In vacancy with 3 added H atoms near the amorphous Al2O3/amorphous In3GaZn2O8 interface, 2.3 angstroms inside the In3GaZn2O8 (amorphous) from interface 1 by DFT (r2SCAN) (remark: one site in one model; includes a wider rearrangement of the stack; not checked against measurements) => binding energy (positive if bound) relative to 3 separate atoms of interstitial H 5.3 Å into the amorphous In3GaZn2O8 (Fermi level at the VBM of amorphous In3GaZn2O8) -1.36 eV, binding energy (positive if bound) relative to 3 separate atoms of interstitial H 5.3 Å into the amorphous In3GaZn2O8 (Fermi level at the CBM of amorphous In3GaZn2O8) 1.27 eV